Computed values

Formula	Method	Remark	Activation enthalpy at 298 K (one step) [kJ mol⁻¹]
the gas-phase reaction Al(CH3CH(CH3)O)(CH3)2 → Al(CH3)3 + CH3CHO	ωB97M(2)//PBE0-D3(BJ)	the same calculation in ωB97M-V missed its lab check on main-group barriers; the saddle lies below the separated products	167.3